First-principles data

compound, space group, case, method, remark, calculated band gap [eV], measured
PdAl2, Fm-3m, at 4 GPa, HSE06 hybrid DFT, -, 0.0, -
barium disilicide (BaSi2), P4332, -1.2% isotropic strain within the (001) plane, r2SCAN meta-GGA, doubtful: the gap is so narrow that the bands may be crossed or inverted, 0.1, "unstrained BaSi2 (orthorhombic, BaSi2 type, Pnma): band gap 1.3 eV (300 K, indirect; one of two listed values)"
bilayer strontium ruthenate (Sr3Ru2O7), I4/mmm, -1% isotropic strain within the (110) plane, HSE06 hybrid DFT, -, 0.0, -
MgAlInSiO6, R3, -, HSE12s, -, 5.8, -
Rb2SbSeCl5, I4mm, shear strain of +1.12% between the [110] and [001] directions, HSE06 hybrid DFT, -, 1.2, -
InGaP2, P3m1, "(0001)-plane biaxial strain: -4.5%, cell clamped out of plane", HSE06@PBE, -, 1.6, "unstrained Ga0.5In0.5P (alloy, F-43m): band gap 1.9 eV (298 K, direct, random alloy (disordered Ga/In))"
CdBi2, P-3m1, -, vdW-DF2, -, 0.0, -
Pb2ZnS2Se, Cmc21, -0.5% isotropic strain within the (001) plane, N12-SX, -, 1.7, -
RbKNaP, P63mc, -, HSE06 hybrid DFT, -, 0.9, -
MgHfPtZn, P42/mmc, +2.4% biaxial strain in the (001) plane, DFT (PBEsol), -, 0.0, -
Ir5Ni3, I-4m2, -1.6% biaxial strain in the (001) plane, DFT (PBEsol), -, 0.0, -
Sr3CaAu6Ag2, F222, 2 GPa, BLYP, -, 0.0, -